Compound & System & Functional & Computed min. direct gap [eV] \\
\hline
Sb$_{2}$SeTe$_{2}$ & 2D sheet & HSE06@PBE & 1.280 \\
Bi$_{2}$Te$_{3}$ & 2D sheet, 180°-twisted bilayer, Te-on-Bi stacking & HSE06 & 1.003 \\
WS2 & sheet, two layers, turned 180°, S over S & LDA (VWN) & 1.912 \\
Bi$_{2}$S$_{3}$ & 2D sheet, 2L, parallel orientation, S eclipsing S & HSE06+D3(BJ) & 1.663 \\
MoSe$_{2}$ & 2D sheet, 2L, θ = 0°, Se-over-hollow registry & PBEsol & 1.450 \\
GeC & 2D sheet, bilayer, 180° twist, C on top of C & HSE06 & 2.576 \\
PtSe2 & sheet & HSE06@PBE & 2.174 \\
GeBi$_{2}$SeTe$_{3}$ & 2D sheet & HSE03 & 1.165 \\